Simulation summary

We ran r2SCAN on r2SCAN+rVV10 geometries on a surface Zn atom (bonded to 3 O, and to O of the adsorbate; 0.1 Å above the adsorbate-free surface's top heavy atom) beside intact adsorbed HCOOH on bare wurtzite ZnO(10-10) (coverage 0.75 per nm²) (remark: at best metastable, as a reacted form is lower) and found that its Bader charge of Zn (ground state) is 1.32 e and its Bader charge of Zn (with the core hole, counting its charge) is 1.91 e.